Computed values

Calculations on Cd5ZnTe2S2Se2 (space group Cm) with mBEEF (remark: doubtful: it includes the strain energy of another functional's geometry) yield an energy relative to the composition-weighted average of Cd5ZnS4Se2 and Cd5ZnTe4Se2 in their Cm forms of 25.85 meV atom⁻¹.